Computed values

crystal  space group  method  remark  conduction-band effective mass [mₑ]
Al3InSe3Te  Cm, #8  HSE06+D3(BJ)  doubtful  0.35
AsGaN3Sb3  P3m1, #156  HSE12s  doubtful: this method may have relaxed the cell to another structure than the given one  0.16
PbSeTeZn  Cc, #9  AK13  -  0.37
ordered Ba0.5Ca0.5O  P63/mmc, #194  HISS  -  0.67
Ca2Ge2PAs3  C2  HSE06  doubtful  0.44
YTaN2O  Fmm2  TASK  -  0.47
barium aluminum gallium oxide (Ba4AlGa3O10)  Fmm2, #42  LDA  -  0.20
Cu2Al2SSe3  C2  PBEsol  -  0.14
strontium calcium cadmium selenide (SrCa2Cd3Se6)  C2, #5  PBEsol  -  0.14
Al3As3InSb  P3m1, #156  LAK  -  0.12
Al2BrCuSe3  Cm, #8  PBEsol  -  0.18
strontium zirconium palladium oxide (Sr2ZrPdO6)  Fm-3m, #225  HSE06  doubtful  0.39
Hg2CdZnTe4  I-4  r²SCAN+D4  -  0.04
CdCu2O4Si  C2/m, #12  vdW-DF  -  0.42
O8SbScV2  P2, #3  r2SCAN  doubtful  2.69
AgInCl4  I-4  AK13  -  1.58
Ge4O9Sr  C2, #5  r2SCAN  -  0.35
cadmium zinc telluride (CdZn2Te3)  Cc, #9  r2SCAN  -  0.10
AuF6NO2  P2/m, #10  HSE06+D3(BJ)  doubtful  2.03
gold bismuth oxide (AuBiO2)  C2/m, #12  r2SCAN  -  0.33
sodium beryllium sulfide (Na2BeS2)  Ibam, #72  r2SCAN  -  0.33
Ge2S3Se  Pm  OFR2  doubtful  0.44
BrCl3Li2Na2  P4/mmm, #123  r²SCAN+D3(BJ)  -  0.41
scandium indium aluminum nitride (ScIn2AlN4)  R3m, #160  PBEsol  -  0.38